BeCd2Te3 (space group #156) was studied in r2SCAN, where its a-axis length equals 4.413 Å, its length of lattice vector c equals 22.02 Å, its crystallographic density Dx equals 5.515 g/cm^3, its mean distance to the closest neighbouring atom equals 2.644 Å, its shortest center-to-vertex distance in the Cd coordination polyhedron equals 2.787 Å and its maximum distance from Cd to its first-shell neighbors equals 2.815 Å.
Pb3CdSeTe3 (space group #38) was studied in BLYP (remark: doubtful: it relaxed to a cell whose proportions differ from the given one's by over 8%), where its volume per atom equals 39.6 Å³/atom.
H3SBr (space group #160) (+3% uniaxial strain along [1-100], other dimensions held) was studied in PET-OMat-S+D3(BJ) (machine-learned potential) (remark: without LO-TO splitting), where its highest-frequency Γ mode without LO–TO splitting equals 2115 1/cm.
Within r2SCAN, ordered Cd0.8Hg0.2S0.2Se0.8 (space group #160) is found to have a lowest Γ-point phonon frequency excluding acoustic modes (imaginary reported as negative) of 19.22 1/cm.